Simulation summary

With PBEsol, we obtain for Ag8InGaSn2Sb4 (space group Fmm2) (remark: doubtful: the cell and its end members may not have kept one structure) an alloy formation enthalpy from the Pmm2 parent compounds Ag4InSnSb2 and Ag4GaSnSb2 of 2.426 meV/atom.